Computed values

PtSe4Ta (P2/m, monoclinic), external pressure of 1 GPa / PBE+D3(BJ) / unit cell dimension a 5.650 Å / b-axis lattice constant 3.614 Å / c 6.234 Å / theoretical density 9.027 g/cm³ / mean nearest-neighbor separation 2.553 Å / shortest Ta nearest-neighbour distance 2.559 Å